First-principles data

wurtzite AlN [P63mc], Mg on Al's site next to Zn on Al's site, charge 0, spin 1, about Cs symmetry, nucleus: N with 3 Al at 1.86 to 1.89 Å and 1 Zn at 1.93 Å, 3.18 Å from the atom with the most spin, mean of 2 alike by PBEsol on HSE06 geometries → ¹⁴N isotropic hyperfine coupling constant 1.47 MHz, ¹⁴N anisotropic hyperfine constant b (A∥ = a + 2b) 2.09 MHz, C<sub>Q</sub>(¹⁴N) 1.13 MHz, net spin within the atom's Voronoi cell 0.132 electrons